Sb substituting for Cu in ilmenite-type CuVO3 in R-3 (1 in 8) was studied in RS-DDH (remark: doubtful: the step to a band edge, which was taken from another method's bands, may not hold here), where its calculated energy of the lowest unoccupied state relative to the highest occupied state equals 0.000 eV.
A substitutional arsenic impurity at the sulfur site (As_S) (site 5 of 8) in ordered Mg0.125Cd0.5Zn0.375S in P3m1 (1 of 24 replaced) was studied in HSE06, where its calculated energy of the lowest unoccupied state relative to the highest occupied state equals 0.000 eV.
Within PBEsol, a substitutional indium impurity at the germanium site (In_Ge) in ordered Sn0.4Ge0.2Si0.4 in P-1 (1 of 6 replaced) is found to have a calculated energy of the lowest unoccupied state relative to the highest occupied state of 0.000 eV.
Within HSE06, a neutral tellurium vacancy (V_Te) (site 3 of 7) in ordered GeSb2S0.5Te3.5 in Cm (supercell of 42 atoms) is found to have a calculated energy of the lowest unoccupied state relative to the highest occupied state of 0.098 eV.